DFT results

r2SCAN and r2SCAN+rVV10 gives Ba3BiN (P63/mmc) an electronic permittivity of 9.73, an ionic permittivity of 22.2, a refractive index of 3.12, a birefringence of 0.107, a reflectance below the gap of 0.265 and an electronic polarisability of 29.8 Å³ per formula unit. r2SCAN+U predicts that Sr2Co(SeO3)3 (P-1) (at 300 K) has a lattice thermal conductivity within one 100 nm grain (a) of 1.1 W/(m K), a lattice thermal conductivity within one 100 nm grain (b) of 1.1 W/(m K) and a lattice thermal conductivity within one 100 nm grain (c) of 1.3 W/(m K).